We ran r2SCAN+rVV10 on monoclinic C8H7BrO3 (P2_1/c, monoclinic) and found that its energy above hull is 240 meV/atom, its cohesive energy is 4.96 eV/atom and its density is 1.97 g/cm³.
We ran r2SCAN on monoclinic HfPRh (P2_1/m, monoclinic) and found that its states at Fermi level with spin-orbit coupling is 0.25 per eV per atom and its cohesive energy with spin-orbit coupling is 6.19 eV/atom.
When monoclinic Bi2NpRb3S6 (C2/m, monoclinic) is calculated with r2SCAN+rVV10, the energy above hull is 0.0 meV/atom, the cohesive energy is 3.85 eV/atom, the density is 5.36 g/cm³ and the formation energy with spin-orbit coupling is -1.192 eV/atom.
We ran r2SCAN on tetragonal Cr2FeRh9 (P4/mmm, tetragonal) and found that its states at the Fermi level per eV per atom of its element (Cr 3d) is 0.88, its states at the Fermi level per eV per atom of its element (Fe 3d) is 0.41 and its states at the Fermi level per eV per atom of its element (Rh 4d) is 0.78.